With r2SCAN meta-GGA, we obtain for BaCaNb4O8 [P-1] a magnetization M of 0.00 μB per atom.
Calculations on ScCuAsCl [P-3m1] with r2SCAN meta-GGA yield a magnetization M of 0.00 μB per atom.
With r2SCAN meta-GGA, we obtain for LuNiGa5 [P4/mmm] a magnetization M of 0.00 μB per atom.
With r2SCAN+rVV10, we obtain for Li3Pt2Bi2 [Pmn21] a magnetization M of 0.00 μB per atom.
With r2SCAN+rVV10, we obtain for SiAsH [Cmc21] a magnetization M of 0.00 μB per atom.
Calculations on Cd2SeI2 [R-3m] with r2SCAN+rVV10 yield a magnetization M of 0.00 μB per atom.
Calculations on LaReH10 [P-6m2] with r2SCAN meta-GGA yield a magnetization M of 0.00 μB per atom.
Calculations on Rb2NaAu3Sb2 [R-3m] with r2SCAN+rVV10 yield a magnetization M of 0.00 μB per atom.
Calculations on CsCrSnSe4 [Pm] with r2SCAN+rVV10 yield a magnetization M of 0.00 μB per atom.
Calculations on Ti4C3N [Pm-3m] with r2SCAN meta-GGA yield a magnetization M of 0.00 μB per atom.
Calculations on Li2CdSiO4 [I-4] with r2SCAN+rVV10 yield a magnetization M of 0.00 μB per atom.
Calculations on CsTh2Se6 [Immm] with r2SCAN+rVV10 yield a magnetization M of 0.00 μB per atom.
Calculations on SrCd2P2 [P-3m1] with r2SCAN+rVV10 yield a magnetization M of 0.00 μB per atom.
With r2SCAN+rVV10, we obtain for ZrPtSn [F-43m] a magnetization M of 0.00 μB per atom.
With r2SCAN meta-GGA, we obtain for Pt2CuAl4 [R-3m] a magnetization M of 0.00 μB per atom.
With r2SCAN meta-GGA, we obtain for Li2CdGe3 [I-42d] a magnetization M of 0.00 μB per atom.
With GGA-PBEsol, we obtain for NaBa4TlN2 [Cm] a magnetization M of 0.00 μB per atom.
With GGA-PBEsol, we obtain for TiW2B4 [Immm] a magnetization M of 0.00 μB per atom.
Calculations on La2NBrCl2 [C2/c] with r2SCAN meta-GGA yield a magnetization M of 0.00 μB per atom.
With HSE06 hybrid DFT, we obtain for PON [Pna21] a magnetization M of 0.00 μB per atom.
With r2SCAN meta-GGA, we obtain for RbHg(CO3)F [P-6m2] a magnetization M of 0.00 μB per atom.
Calculations on ZnInCl3 [R3m] with r2SCAN meta-GGA yield a magnetization M of 0.00 μB per atom.
Calculations on KNa2Sb [Fm-3m] with r2SCAN meta-GGA yield a magnetization M of 0.00 μB per atom.
Calculations on SnS [Ama2] with vdW-DF3-opt2 yield a magnetization M of 0.00 μB per atom.
With r2SCAN+rVV10, we obtain for Ag2FeGaTe4 [P-4m2] a magnetization M of 0.00 μB per atom.
Calculations on TeO2 [P3221] with r2SCAN meta-GGA yield a magnetization M of 0.00 μB per atom.
Calculations on CsZrF5 [P4/m] with r2SCAN+rVV10 yield a magnetization M of 0.00 μB per atom.
Calculations on LaYSi2 [Cmcm] with r2SCAN meta-GGA yield a magnetization M of 0.00 μB per atom.
Calculations on LiCaN [Pnma] with HSE06+D3 yield a magnetization M of 0.00 μB per atom.
Calculations on Pb2O [P42/mnm] with rev-vdW-DF2 yield a magnetization M of 0.00 μB per atom.
Calculations on ScVC2 [R-3m] with r2SCAN meta-GGA yield a magnetization M of 0.00 μB per atom.
Calculations on antiperovskite MnFe3N with r2SCAN meta-GGA yield a magnetization M of 2.32 μB per atom.